{"formula": "bcc tungsten (110) junction containing 7 hydrogen atoms per square nanometre at the interface", "case": "listed from the bottom up, close-packed rows parallel", "xc": "r2SCAN", "remark": "an idealized interface", "mean Bader partial charge of H in the interlayer [e]": -0.43, "shortest H–W interatomic distance [angstrom]": 1.88}
{"formula": "bcc molybdenum (110) junction containing 7.1 hydrogen atoms per square nanometre at the interface", "case": "listed from the bottom up, close-packed rows parallel", "xc": "r2SCAN", "remark": "an idealized interface", "mean Bader partial charge of H in the interlayer [e]": -0.55, "shortest H–Mo interatomic distance [angstrom]": 1.85}